First-principles data

Task: estimate the TASK result for a near-interface Si vacancy in SiO2/Si0.75Ge0.25(001) with the Si0.75Ge0.25 strained to match Si (in the Si0.75Ge0.25, 5.0 Å away from interface 1, site bonded to 1 germanium and 3 silicon atoms) (remark: one site in one model; a nearby site is lower; a lower state of another sort isn't counted; not converged with the cell's size; the same calculation in HSE06 missed its lab check).
Answer: 0/-1 trap level above the Si0.75Ge0.25 valence band edge 0.07 eV

Task: estimate the RPBE result for a single Ru adatom at a B step (with a triangular microfacet), with Ni in every third site of its edge, of Ru(0001) (remark: the same calculation in r2SCAN+rVV10 missed its lab check on metal adatoms; functionals disagree on its spin; the added element's arrangement is assumed).
Answer: adsorption energy at the base of the step, with respect to an isolated atom (negative means binding) -5.155 eV